compound	symmetry	theory	energy of formation [eV/atom]
cubic TlPt4Gd	#216	r2SCAN	-0.8